Task: estimate the r2SCAN + spin-orbit coupling result for Sc₂CrVO₆ (space group #146).
Answer: Cr orbital moment for magnetization along the c axis -0.024 μB, V orbital moment for magnetization along the c axis -0.023 μB, orbital moment μL of Cr for spins parallel to the a axis -0.024 μB and orbital moment μL of V for spins parallel to the a axis -0.034 μB